First-principles data

With MACE-MPA-0 (machine-learned potential), we obtain for Cu2InGaO4 [P-3m1] an elastic stiffness coefficient c44 of 27.30 GPa.
Calculations on Mn3WO8 [C2/m] with PBE yield a spin polarization near EF of 40.38 % and a highest spin magnetic moment among all atomic sites of 3.216 μB.
With PBEsol, we obtain for LaScTiBiO6 [Pm] (remark: doubtful) a density of electronic states g(E) within roughly 0.2 eV on either side of the Fermi level of 0.042 states/eV per atom.
Calculations on cubic barium titanate [Pm-3m] ((001) biaxial strain, ε = -3%) with PBEsol yield a D_calc of 6.388 g cm⁻³, a ⟨dNN⟩ of 2.111 Å, a d_min(Ba–first shell) of 2.729 Å, a longest Ba–neighbour distance in the first coordination sphere of 2.804 Å and a strain along the (001) plane normal of 2.309 %. Experiment gives unstrained BaTiO3 (cubic perovskite, Pm-3m) a density of 6 g/cm³.